{"formula": "BeBr2", "sg": "#72", "xc": "PBE+D3(BJ)", "longest distance from Br to its first shell of neighbours [Å]": 2.189}
{"formula": "ordered LiCl0.75Br0.25", "sg": "#12", "case": "+1.5% isotropic strain within the (001) plane", "xc": "PBEsol", "longest distance from Br to its first shell of neighbours [Å]": 2.681, "strain normal to the (001) plane [%]": -0.904}
{"formula": "ordered BeI1.25Br0.75", "sg": "#1", "case": "-1% isotropic strain within the (001) plane", "xc": "r2SCAN+D3(BJ)", "longest distance from Br to its first shell of neighbours [Å]": 2.194, "strain normal to the (001) plane [%]": 0.745}
{"formula": "HgCdPBr", "sg": "#25", "case": "[010] axis strained uniaxially by +1.5%", "xc": "PBEsol", "longest distance from Br to its first shell of neighbours [Å]": 3.075, "mean transverse strain [%]": -0.539}